Task: estimate the GGA-PBEsol result for Mn₃Fe₈Co in R32 (-2.25% uniaxial strain along [1-100], other dimensions held).
Answer: calculated bandgap energy 0.00 eV

Task: estimate the GGA-PBEsol result for ordered Ge₀.₅Si₀.₅O₂ in Cc (+1% biaxial strain in the (100) plane).
Answer: calculated bandgap energy 4.36 eV

Q: What does HSEsol give for Zn₃Sn₅O₈ in P4mm (on the lattice of Cd3Sn5O8)?
A: The calculated bandgap energy is 1.01 eV.

Q: What does rev-vdW-DF2 give for Ta₂Si (ditantalum silicide) in Fm-3m?
A: The calculated bandgap energy is 0.00 eV.
Measurements on Ta2Si (I4/mcm) find a band gap of 0 eV (metallic, no gap).

Q: What does r²SCAN give for ordered Sc₀.₅Al₀.₅N in P4/mmm (+1.6% biaxial strain in the (110) plane)?
A: The calculated bandgap energy is 1.13 eV.

Task: estimate the GW (G0W0 from PBEsol) result for InGa₃Se₃S in P3m1 (at 6 GPa).
Answer: calculated bandgap energy 1.27 eV

Task: estimate the MS2 result for ordered InP₀.₅Sb₀.₅ in P3m1 (+1.5% uniaxial strain along [0001]).
Answer: calculated bandgap energy 0.00 eV

Task: estimate the HSE result for a 2D sheet of WS₂ (tungsten(IV) sulfide) (+1% biaxial strain in its plane).
Answer: calculated bandgap energy 2.07 eV

Task: estimate the HSE result for ordered Zr₀.₂₅Ti₀.₇₅O₂ in Pm (+2% uniaxial strain along [100]).
Answer: calculated bandgap energy 4.37 eV

Q: What does GGA-PBEsol give for ordered GeSe₀.₅Te₀.₅ in R-3m (remark: doubtful: the gap is so narrow that the bands may be crossed or inverted)?
A: The calculated bandgap energy is 0.11 eV.

Task: estimate the HSE03 result for GaAl2B3N6 in P3m1 (+4.5% shear strain between [11-20] and [1-100]).
Answer: calculated bandgap energy 4.48 eV

Q: What does HSE06@PBE give for TaNbO₅ in Pmn2₁?
A: The calculated bandgap energy is 3.99 eV.

Q: What does PBE0@PBE give for Zr2GeSiO8 in P-4m2 (-1.5% biaxial strain in the (100) plane)?
A: The calculated bandgap energy is 7.11 eV.

Task: estimate the HSE06@PBE result for GaCl₂ (digallium tetrachloride) in Pnna.
Answer: calculated bandgap energy 4.58 eV

Task: estimate the HSE06@PBE result for NaHZnSiO₄ in P2₁2₁2₁ (+1.5% biaxial strain in the (100) plane) (remark: doubtful: the k-points may have missed a band edge, or a crossing of bands).
Answer: calculated bandgap energy 5.39 eV

Q: What does GGA-PBE give for SiO2 in Ima2?
A: The calculated bandgap energy is 5.68 eV.
Experimentally, SiO2 (phase not stated) has a band gap of 8.8 eV (approximate value).